{"formula": "Y3RuZn", "sg": "Fmmm", "xc": "r2SCAN meta-GGA", "theoretical band gap [eV]": 0.0}
{"formula": "Ra2In2O5", "sg": "Ima2", "xc": "r2SCAN meta-GGA", "nearest neighbours (In–O) [Å]": 2.05, "nearest neighbours (Ra–O) [Å]": 2.73}